{"compound": "oxygen vacancy, amorphous InGaZnO₄, 3 K/ps cooling", "system": "average of (2 In, 1 Ga, 1 Zn)-coordinated O sites", "method": "DFT-r2SCAN", "remark": "a learned potential made the glass; not checked against measurements", "energy relative to the average O site (charge +2) [eV]": -0.16}